Ca2NiCoSi4O12 (C2) | r2SCAN+U | energy above hull (E_hull) 0.0 meV/atom | ρ 3.78 g cm⁻³